DFT results

Formula; Space group; System; Theory; Remark; Result; measured
orthorhombic ScPt2Si; Cmcm, No. 63; -; DFT (r2SCAN); -; "λ⟨ω²⟩ (r2SCAN) 131 meV²; logarithmic average phonon frequency ω_log in r2SCAN 12.0 meV"; -
tetragonal La4Mg; I4/m, No. 87; -; linear response in PBEsol; -; electron-phonon coupling constant λ 1.30; -
orthorhombic SrPd3O6; Cmmm, No. 65; -; hybrid DFT (HSE06); -; calculated direct gap E_g^dir 1.11 eV; -
tetragonal NbMn2Ni9; P4/mmm, No. 123; -; DFT (r2SCAN); -; calculated energy band gap 0.0 eV; -
orthorhombic BaZnSb2; Pnma, No. 62; -; HSE06, intrinsic part, bands filled at 300 K; -; "intrinsic spin Hall conductivity calculated with HSE06 64 ħ/e S/cm; unconventional spin Hall conductivity (HSE06, spin polarisation along the spin flow) 57 ħ/e S/cm"; -
CaSnF4; P4/mmm; -; AMSET without the carriers' screening of phonons (r2SCAN's bands fitted to HSE06's, with spin-orbit coupling); -; "AMSET electron drift mobility at T = 900 K 2 cm² V⁻¹ s⁻¹; maximum n-type power factor at 900 K (AMSET) 3.0 μW/(cm K²); Seebeck coefficient calculated with AMSET at 900 K and an electron concentration of 10¹⁹ cm⁻³ -415 μV/K; maximum n-type thermoelectric figure of merit at 900 K for an assumed κ_L 0.20; AMSET electron mobility along the second-best axis at 900 K 2 cm² V⁻¹ s⁻¹; polar optical phonon scattering rate of electrons in the pure crystal at 900 K 1279.9 per ps"; -
tetragonal La5IrS4; I4/m, No. 87; -; r2SCAN, from the Fermi surface; -; mean plasma frequency 2.23 eV; -
orthorhombic Nd3AlTe6; Cmc21, No. 36; -; HSE06+D3; 4f levels left out; calculated energy band gap 1.4 eV; -
cubic RhSbS; P213, No. 198; -; HSE06+D3; -; calculated energy band gap 1.6 eV; -
chalcopyrite LiInSe2; -; -; strained cells' levels (r2SCAN, without spin-orbit coupling); -; deformation potential E_def of the valence band 1.0 eV; -
T2-MgAl2C2; -; (0001) face; DFT (r2SCAN); -; surface energy per unit area 1.4 J m-2; -
monoclinic Na3Ba2Si2; C2/m, No. 12; -; r2SCAN, from the Fermi surface; -; mean plasma frequency 2.04 eV; -
BN; F-43m; -; DFT (r2SCAN); -; B_0 392 GPa; bulk modulus 369 GPa (cubic)
orthorhombic ScHf5Si4; Amm2, No. 38; (0 3 1) face; DFT (r2SCAN); -; surface energy per unit area 2.2 J m-2; -
NaTl2MoF6; Fm-3m; -; r2SCAN+U; -; "density 6.67 g/cm3; decomposition energy (negative if stable) -43 meV/atom"; density 6.45 g/cm³ (elpasolite, powder)
L12 NaPb3; -; -; DFT (r2SCAN); -; "density 9.14 g/cm3; decomposition energy (negative if stable) -12 meV/atom; atomisation energy per atom 2.54 eV/atom; DOS(E_F) 0.63 per eV per atom"; -
Si3As4; I-42m; -; a fit to the RPA's screening (on r2SCAN's bands); -; screening wavenumber 1.24 Å⁻¹; -
Ni3Sb2Te2; Cm; -; G₀W₀@r2SCAN; -; "τ_e at 2 eV (G₀W₀) 6.5 fs; G₀W₀ IMFP for 2 eV electrons 4.7 nm; G₀W₀ IMFP for 5 eV electrons 2.36 nm; hot-hole lifetime at 2 eV (G0W0) 5.4 fs; G0W0 hole inelastic mean free path at 2 eV 0.6 nm"; -
Cr2GeSeO8; Cmmm; -; r2SCAN+U; -; B_0 231 GPa; -
tetragonal Cu2HgSnTe4; I-42m, No. 121; -; r2SCAN+rVV10; -; cell volume per atom 30 Å³/atom; -
rhombohedral Bi2SnSe4; R-3m, No. 166; -; vdW-DF3-opt2; -; magnetic moment per atom 0.0 Bohr magnetons per atom; -
tetragonal Pb4Zr3TiO12; I4mm, No. 107; -; DFT (r2SCAN); -; magnetic moment per atom 0.0 Bohr magnetons per atom; -
Sc6RuTe2; P-62m; (10-10) surface; DFT (r2SCAN); -; surface energy per unit area 0.7 J m-2; -
NaSrAs; P-62m; -; perturbation theory (r2SCAN); -; ion-clamped dielectric constant passed to AMSET 7.3; -